* C12H16OSi (space group P2_1, #4): r2SCAN+rVV10 average Bader charge of H 0.04 e, average Bader charge of Si 2.92 e, average Bader charge of C -0.20 e, average Bader charge of O -1.21 e
* ZnScMo3O8 (space group Cc, #9): r2SCAN+U elastic modulus c11 219 GPa, elastic modulus c12 114 GPa, elastic modulus c13 118 GPa, elastic modulus c22 221 GPa, elastic modulus c23 118 GPa, elastic modulus c33 199 GPa
* Li3Ca2TaS6 (space group C2/m, #12): r2SCAN CBM effective mass 1.00 m0
* PbNp2O8 (space group C2/m, #12): r2SCAN E_above_hull 125 meV/atom, atomization energy per atom 5.44 eV/atom, density 7.61 g/cm^3, E_form (SOC) -2.341 eV/atom
* V4OF11 (space group P1, #1): r2SCAN+U EFG tensor eigenvalue V_zz for O -0.63 ×10²¹ V/m², asymmetry parameter of the electric field gradient at O 0.46, unsigned quadrupole coupling constant (QCC) of O 0.391 MHz, highest O NQR frequency 0.113 MHz
* K3NaSi4 (space group P2_1/c, #14): r2SCAN elastic modulus c46 -0.6 GPa
* FeCu3 (space group P-6m2, #187): r2SCAN unscreened intraband plasma energy 7.05 eV, minimum unscreened plasma energy over polarizations 6.47 eV, energy of the lowest plasmon mode 13.33 eV, Q_LSP (−ε′/ε″) at 633 nm 0.51, total solar absorptance of an opaque surface 30 %, visible light transmittance of a 10 nm film 28 %
* mixed-valence perovskite CsAuBr3: r2SCAN+rVV10 occupation n_5p per Cs atom 6.0, occupied Cs 5p band center relative to the valence band maximum -7.52 eV, occupation n_5d per Au atom 9.4, occupied Au 5d band center relative to the valence band maximum -3.53 eV, occupation n_4p per Br atom 5.5, occupied Br 4p band center relative to the valence band maximum -2.38 eV
* BaAgPuO5 (space group C2/c, #15): r2SCAN+U d_NN(Pu–O) 1.87 Å, d_NN(Ag–O) 2.16 Å, d_NN(Ba–O) 2.66 Å
* CaBiBS4 (space group C2/m, #12): r2SCAN+rVV10 effective mass of holes in the b direction 0.30 m0, hole mass along an axis tilted 14° from [10−1] 1.1 m0, hole mass along an axis tilted 11° from [101] 13 m0
* YAg(CO3)2 (space group C2/c, #15): r2SCAN density 4.28 g/cm^3
* RbZn4Sb3O12 (space group R3): HSE06 calculated lowest direct bandgap 3.85 eV, calculated E_gap with SO coupling 3.65 eV, calculated minimum direct band gap with spin-orbit coupling 3.85 eV